| crystal | system | theory | remark | indium 3d core-level binding energy minus its mean value in the film without defects [eV] |
|---|---|---|---|---|
| InGaZnO₄ (amorphous, low density, 4.75 g/cm³) | In atom (neighbours O at 2.06, 2.10, 2.14, 2.17 and 2.19 Å; nearest metal Zn at 3.08 Å), quenched sample no. 4, free of defects | HSE06 ΔSCF on r2SCAN geometries | not checked against measurements; a learned potential made the glass | -0.23 |